When the monoclinic Sc₄Te₄Se (110) surface in C2/m, No. 12 (7.5 Å thin film) is calculated with SG4, the WF is 3.73 eV.

When tetragonal Zn₃Ga₂Sn₃N₈ in P-4, No. 81 is calculated with DFT-LDA, the calculated widest DOS gap near the Fermi level E_F is 0.232 eV and the calculated gap between the highest occupied and lowest unoccupied levels is 0.232 eV.

We ran PET-OMat-S (machine-learned potential) on Nb substituting for Ti in TiFe3C in Pm-3m (1 in 8) and found that its ΔE_sub is 0.64 eV.

We ran GW (G0W0 from r2SCAN) on In8Te2Se3S3 in Pm and found that its calculated widest DOS gap near the Fermi level E_F is 1.271 eV and its calculated gap between the highest occupied and lowest unoccupied levels is 1.271 eV.

When a neutral Ge vacancy in SnPtGe in F-43m (24-atom cell, from the pure elements) is calculated with r²SCAN (remark: doubtful), the E_f is 0.14 eV.

When a neutral C vacancy (next to 3 Hf and 3 Nb) in Hf2NbC3 in P-3m1 (24-atom cell, from the pure elements) is calculated with HSE (remark: doubtful: it includes the strain energy of another functional's geometry), the E_f is 1.16 eV.

When a Ta_Nb⁰ center in trigonal TaNbC in P3m1, No. 156 (supercell of 27 atoms) is calculated with r²SCAN, the mean radial shift ⟨Δr⟩ of the defect's first neighbours (negative if inward) is -0.009 Å and the maximum change in position of a host atom is 0.009 Å.

We ran GGA-PBEsol on tetragonal Mg₃Si₂ in P4₃2₁2, No. 96 and found that its V/N is 18.6 A^3/atom.

When tetragonal BaPdCuSb₂ in P4/nmm, No. 129 is calculated with HSEsol, the DOS within ~0.4 eV of E_F is 0.330 states/eV per atom.

We ran HSE12 on a Li_Ti center in C54 TiSi₂ in Fddd, No. 70 (25% Li doping) and found that its DOS within ~0.4 eV of E_F is 0.252 states/eV per atom.

We ran MACE-MPA-0 (machine-learned potential) on orthorhombic V₃CrFe₁₀ in Amm2, No. 38 and found that its Hill-averaged shear modulus G_H is 87.99 GPa, its VRH Young's modulus is 225.8 GPa, its max. Γ phonon freq. (computed cell) is 261.3 1/cm, its ΔE_mix vs. I4/mmm Cr₂Fe₅ and I4/mmm V₂Fe₅ is 5.261 meV per atom, its VRH Poisson's ratio is 0.283 and its longitudinal sound velocity v_l (polycrystalline) is 6.227 km/s.

When trigonal La₂Ir₆Zn in P-3m1, No. 164 is calculated with r2SCAN+rVV10, the DOS within ~0.4 eV of E_F is 0.787 states/eV per atom.

When the (001) surface of CoCu8 in I4/mmm (5.3 Å film) is calculated with GGA-PBEsol (remark: doubtful), the DOS within ~0.2 eV of E_F is 0.669 states/eV per atom.

When a (010)-cut slab of Cu₂SiS₃ (~11 Å thick, indexed on the ordered crystal's axes, outermost S replaced by Se) is calculated with HSE, the calculated energy band gap is 1.09 eV.

When a Na_Tl⁰ center in monoclinic Na₂TlAs in P2₁/m, No. 11 (32-atom cell, μ_i = μ_i(pure element)) is calculated with MS0 (remark: doubtful: it includes the strain energy of another functional's geometry), the E_f is -0.24 eV.

We ran optB88-vdW on a Bi_Te center (next to 2 Pt and 1 Sn) in orthorhombic SnPtS₂Te₂ in Imm2, No. 44 (1 out of 8) and found that its DOS within ~0.4 eV of E_F is 0.256 states/eV per atom.

We ran GGA-PBEsol on rhombohedral Na₄AgI₅ in R-3m, No. 166 and found that its V/N is 31.4 A^3/atom.

When a Va_Se⁰ center (site 2 of 5) in trigonal Hf₂SnSSe₅ in P3m1, No. 156 (supercell of 36 atoms) is calculated with HSE06+D3(BJ) (remark: doubtful: the moment doesn't fit the electron count, so bands are partly filled on this k-mesh), the net spin magnetization integrated over the cell is 1.5 μB and the maximum spin magnetic moment on a single atom is 0.200 μB.

We ran PBEsol+DMFT on monoclinic Y₂MnSi₂ in C2/m, No. 12 and found that its largest local d moment surviving at long times in the paramagnet is 2.015 μB and its largest instantaneous d-electron local moment is 2.712 μB.

We ran OFR2 on a Hg_In center in tetragonal Ca₂Au₃InAl₄ in P-4m2, No. 115 (1 out of 4) (remark: doubtful: it includes the strain energy of another functional's geometry) and found that its ΔE_sub is 0.08 eV.

We ran r²SCAN on orthorhombic ordered Hf₂Ga₀.₅Al₀.₅N in Amm2, No. 38 and found that its V/N is 15.4 A^3/atom.

When Ta substituting for Nb in ZrNbMn2 in Fm-3m (1 in 8) is calculated with GGA-PBEsol, the DOS within ~0.4 eV of E_F is 0.862 states/eV per atom, the spin polarization near E_F is -17.07 % and the maximum spin magnetic moment on a single atom is 0.306 μB.

We ran PBEsol+D3(BJ) on the (101) face of cassiterite (SnO₂) (5.3 Å thin film) and found that its calculated energy band gap is 0.81 eV. In experiments on bulk SnO2 (P42/mnm), the band gap is 3.5 eV (approximate).

When tetragonal Be₂Pr₂GeO₇ in P-42₁m, No. 113 is calculated with TM (remark: not the ground state), the total magnetic moment per atom is 0.33 Bohr magnetons per atom.